Calculated properties

A Sn-for-Si substitution (site 2 of 3) in YFe₆Si₆ (P6/mmm) (substitution level 1/18) was studied in DFT (PBEsol), where its DOS near EF (about ±0.4 eV) equals 0.808 states/eV per atom, its spin polarisation in the vicinity of the Fermi level equals -47.96 %, its net spin magnetization integrated over the cell equals 19.89 μ_B and its maximum site-projected spin moment equals 1.236 μ_B. An As-for-S substitution (next to 3 Re) in Re₃SnS₄Te₄ (R3m) (substitution level 1/16) was studied in HSE06 hybrid DFT, where its DOS near EF (about ±0.4 eV) equals 0.317 states/eV per atom. A neutral Y monovacancy (next to 3 Ga, 12 Rh and 1 Y) in Y₃Rh₈Ga (Cm) (36-atom simulation cell) was studied in SG4, where its DOS near EF (about ±0.4 eV) equals 0.877 states/eV per atom. Within WC, the (111) surface of Te (Pm-3m) (9.1 Å film) is found to have a workfunction of 4.6 eV. As measured, Te (P3121) has a work function of 4.8 eV (photoelectric).